Simulation summary

2H-stacked WSe2 (P63/mmc) in which tantalum substitutes for 2% of the tungsten atoms (impurity density 3.2×10²⁰ cm⁻³), layered crystal in bulk form, neutral dopant superlattice, r2SCAN+rVV10 cell parameters of the undoped host, SOC excluded | TASK on r2SCAN+rVV10 geometries (remark: not checked against measurements) | calculated E_g (undoped host) 1.395 eV
the intermediate in the aqueous cleavage of the Si-O bond of Si(OSi(OH)3)F2-OSi(OH)3 (a cluster model of SiO2) by H3PO4, 3 further explicit waters, etchant at 1 mol/L, associative path; at this point: adduct | ωB97M-V/SMD//B3LYP-D4 | Si(central)–O(leaving) Wiberg index 0.67 | IAO atomic charge at the Si centre 1.98 e | IAO charge on the leaving O -1.02 e
SiH2N(CH3)2(a) → SiHN(CH3)2(a) + H(a) on the Si-terminated (111) face of TiSi2, Strukturbericht C54 | rev-vdW-DF2 (remark: not checked against measurements) | reaction energy relative to isolated adsorbed species, without coadsorbate interactions 0.18 eV
initially bare monoclinic ZrO2(-111), after adsorbing 6.8 HCl per nm², 1.33 nm² cell | HSE06//r2SCAN+rVV10 (remark: a rebuilt layer, which a real surface needn't reach) | valence band edge of the slab, referenced to the vacuum level -8.71 eV | E_CBM − E_vac of the slab -4.20 eV
amorphous phase of In-Ga-Zn-O with 1:3:2 cation stoichiometry, O atom (bonded to 1 Ga and 2 Zn; 3.09 Å from the defect) at an O vacancy (charge 0; the missing O was bonded to 1 In, 1 Ga and 1 Zn; nearest metals Zn at 1.7 Å, In at 2.0 Å, Ga at 2.6 Å, Zn at 3.2 Å and Ga at 3.6 Å) | HSE06 on r2SCAN geometries (remark: such values missed their lab check; a learned potential made the glass) | C_Q(¹⁷O) 5.16 MHz
Ge–Sn bond cleavage in GeH2(OH)-SnH3 (a cluster model of GeSn) by HF in aqueous solution, 3 additional explicit H₂O, etchant at 1 mol L⁻¹, associative reaction path | LC-ωPBE-D3(BJ)/SMD//B3LYP-D4 (remark: this method missed its lab check) | G_rel of the product complex (25 °C, reference: infinitely separated reactants) 12.9 kJ mol⁻¹
N on O's site in amorphous InGaZnO4 (cooled at 3 K/ps), at an O site originally bonded to Ga at 1.85 Å, Zn at 1.97 Å, Zn at 2.14 Å, In at 2.21 Å | HSE06 (relaxed in HSE06) (remark: a learned potential made the glass; not checked against measurements, and a related check on crystals missed; the RPA puts such levels lower in energy; one site in one model; includes a lasting rearrangement of the glass) | transition level ε(-/+) measured down from the CBM 1.11 eV
ordinary near-interface As–As bond in Al2O3/In0.5Ga0.5As(001) (As-terminated substrate), 1.2 Å into the In0.5Ga0.5As from interface 2, the lower As-terminated (001) face of In0.5Ga0.5As against Al2O3, at a site bonded to 1 Al + 1 As + 1 Ga + 1 In | HISS (remark: one site in one model; one charge is only metastable; a lower state of another sort isn't counted; includes a wider rearrangement of the stack; the same calculation in HSE06 missed its lab check) | trap energy E_T − E_V for the +1/0 transition, with respect to the In0.5Ga0.5As valence band -0.06 eV
otherwise H-covered Si(001) with a (2×1) reconstruction, reaction SiH3CH3(g) → SiH2CH3* + H* (dissociative adsorption; SiH2CH3 goes to the Ge atom and H to the Si atom) at the two atoms of one dimer (bare Si and bare Ge), 2.36 nm² simulation cell | r2SCAN+rVV10 | zero-point vibrational contribution to the activation energy out of the adsorbed precursor state -0.02 eV | ΔE_ZPE of the TS with respect to the separated reactants 0.01 eV | ZPE shift of the initial-state adsorption energy (before reaction) 0.03 eV | ZPE(product) − ZPE(separated reactants) 0.04 eV
gaseous Al(CF3)2, name: bis(trifluoromethyl)aluminium | B2GP-PLYP-D3(BJ)//ωB97X-D3(BJ) (remark: not checked against measurements) | first vertical ionization energy 9.16 eV | adiabatic ionization energy (rearranged cation) 4.94 eV | vertical electron affinity 2.04 eV | EA_adiab 2.55 eV | vertical electron detachment energy of the anion 3.00 eV
Ni-doped Σ9 (114)[1-10] symmetric tilt grain boundary in bcc Mo, Γ = 1/0.84 atoms/nm² | DFT-r2SCAN (remark: only its sign was checked against measurements) | solute-induced change in the work of separation per solute atom in the Rice-Wang model, lowest-energy site on either fracture surface (negative = embrittling) -0.01 eV | change in the Griffith work of interfacial separation due to the solute (most stable site on either fracture surface) 0.00 J/m^2
amorphous SiO2 surface at a coverage of 4.1 Si-CH3 groups per nm², surface C atom (bonded to 3 H; 1.0 Å below the adsorbate-free surface's top heavy atom) beside reacted OH (bonded to the surface, from which CH3 came loose), surface coverage 0.69 nm⁻² | HSE06 ΔSCF on r2SCAN+rVV10 geometries (remark: its lab check passed, but had no case like this; one small patch, and a learned potential made the glass; other products may be lower; less sure, as electrons probably drifted into a level that the hole pulls down; about the mean of a spin-split line) | C 1s XPS binding energy referred to the vacuum level of the surface before adsorption and calibrated to a single measured peak 290.52 eV
the aqueous reaction HCl + SiH2(SiH3)2 → H2 + SiHCl(SiH3)2, undissociated molecules at 1 mol/L in pure water, no explicit solvent | ωB97M-V/SMD//B3LYP-D4 (remark: checked against only a few measurements) | Gibbs free energy change for the reaction at 25 °C -57.9 kJ mol⁻¹ | ΔE_elec of reaction -59.4 kJ mol⁻¹
gaseous AsF5, name: arsenic pentafluoride | PBE0-D3(BJ)//ωB97X-D3(BJ) (remark: the double hybrid and the other functionals disagree) | first vertical ionization energy 14.85 eV
gas-phase dissociative ionization e⁻ + CoCl2(OMe2) → CoCl(OMe2)⁺ + Cl + 2 e⁻ | B2GP-PLYP-D3(BJ)//ωB97X-D3(BJ) (remark: not checked against measurements) | 0 K thermochemical limit for the reaction 10.87 eV
gaseous AsH2(NEtMe), name: (ethylmethylamino)arsine | ωB97M-V//ωB97X-D3(BJ) | N 2p contribution to the orbital from which the electron is removed in vertical ionisation 69 % | H 1s contribution to the orbital from which the electron is removed in vertical ionisation 18 % | C 2p contribution to the orbital from which the electron is removed in vertical ionisation 8 % | root-mean-square radius of the orbital emptied on vertical ionisation 1.6 Å